Computed values

* bare Ru(0001), bis(cyclopentadienyl)cobalt adsorbed on a full inhibitor layer of aniline (bound by aniline → C6H6N* + ½ H2; 1.9 per nm²), less one molecule per cell,, 1.57 nm² cell: r2SCAN+rVV10 (remark: not checked against measurements) molecular adsorption energy (negative if bound) -1.57 eV
* amorphous HfO2 with 6.7 OH per nm², H2O adsorbed on a full inhibitor layer of butyltrihydroxysilane (bound by Si(nBu)(OH)3 + OH* → SiC4H11O3* + H2O; 4.2 per nm²), 1.19 nm² cell: rev-vdW-DF2//r2SCAN+rVV10 (remark: r2SCAN+rVV10 missed its lab check on layers' densities and losses; one patch of a glass that a learned potential made; the reference surface relaxed to a lower form) molecular adsorption energy (negative if bound) -0.80 eV
* bare Mo(110), MoO2Cl2 adsorbed on a full inhibitor layer of benzoic acid (bound by PhCOOH → C7H5O2* + ½ H2; 2.0 per nm²), less one molecule per cell,, 1.54 nm² cell: optB88-vdW//r2SCAN+rVV10 (remark: not checked against measurements) molecular adsorption energy (negative if bound) -5.09 eV
* clean c-TaN(100), distorted, tricarbonyl(1,3-cyclohexadiene)ruthenium adsorbed, lateral cell area: 1.54 nm²: RPBE//r2SCAN+rVV10 (remark: not checked against measurements; a structure isn't fully relaxed; its electronic state is in doubt; the ideal slab's distortion is peculiar to this cell) molecular adsorption energy (negative if bound) -0.41 eV
* a-Si3N4 with 4.3 NH2/nm² and 4.3 NH/nm², bis(ethylcyclopentadienyl)ruthenium adsorbed on a full inhibitor layer of octylphosphonic acid (bound by OctPO3H2 + NH2* → PC8H18O3* + NH3; 4.3 per nm²), lateral cell area: 1.16 nm²: rev-vdW-DF2//r2SCAN+rVV10 (remark: not checked against measurements; one patch of a glass that a learned potential made; the slab has a lower form) molecular adsorption energy (negative if bound) -0.53 eV
* pristine (100) surface of TiN, Mo(CO)6 adsorbed on a full inhibitor layer of iodoethane (bound by EtI → C2H5* + I*; 1.7 per nm²), less one molecule per cell,, lateral cell area: 1.78 nm²: optB88-vdW//r2SCAN+rVV10 (remark: not checked against measurements; its electronic state is in doubt) molecular adsorption energy (negative if bound) -1.26 eV
* amorphous MoO3 with 4.1 OH per nm² (a model of molybdenum's native oxide), carrying the product of O-H* + Mo(NMe2)4 → O-Mo(NMe2)3* + HNMe2, H2 adsorbed, lateral cell area: 1.46 nm²: optB88-vdW//r2SCAN+rVV10 (remark: not checked against measurements; includes a rearrangement of the surface; its electronic state is in doubt; one patch of a glass that a learned potential made; the precursor's own reaction is doubtful) molecular adsorption energy (negative if bound) -0.16 eV
* clean tungsten (110) surface, tetrakis(dimethylamido)hafnium adsorbed on a full inhibitor layer of acetone (bound by acetone → C3H5O* + ½ H2; 4.7 per nm²), lateral cell area: 1.48 nm²: rev-vdW-DF2//r2SCAN+rVV10 (remark: not checked against measurements) molecular adsorption energy (negative if bound) -0.66 eV
* AlN(0001), with NH2 on three in four of the top Al atoms and NH3 on the rest, carrying the product of N-H* + MoO2(acac)2 → N-MoO(OH)(acac)2*, H2 adsorbed, lateral cell area: 1.00 nm²: optB88-vdW//r2SCAN+rVV10 (remark: not checked against measurements; the polar slab has an unscreened field; the precursor's own reaction is doubtful; the reference surface relaxed to a lower form) molecular adsorption energy (negative if bound) -0.17 eV
* clean copper (111) surface, dicarbonyl(cyclopentadienyl)cobalt adsorbed on a full inhibitor layer of acetylacetone (enol) (bound by Hacac → C5H7O2* + ½ H2; 2.7 per nm²), lateral cell area: 1.48 nm²: rev-vdW-DF2//r2SCAN+rVV10 (remark: not checked against measurements; the inhibitors move aside, over an unknown barrier) molecular adsorption energy (negative if bound) -0.32 eV
* non-crystalline Al2O3 with 7.2 surface OH groups per square nanometer, Mo(CO)6 adsorbed on a full inhibitor layer of octylphosphonic acid (bound by OctPO3H2 → OctPO3H2*; 4.5 per nm²), lateral cell area: 1.11 nm²: HSE06-D3(BJ)//r2SCAN+rVV10 (remark: not checked against measurements; one patch of a glass that a learned potential made; the reference layer relaxed to a lower form; the slab has a lower form) molecular adsorption energy (negative if bound) -0.54 eV
* amorphous Ta2O5 with 4.7 OH per nm², carrying the product of O-H* + MoOCl4 → O-MoOCl3* + HCl, H2 adsorbed, 1.27 nm² cell: optB88-vdW//r2SCAN+rVV10 (remark: not checked against measurements; one patch of a glass that a learned potential made; the precursor's own reaction is doubtful; the slab has a lower form) molecular adsorption energy (negative if bound) -0.10 eV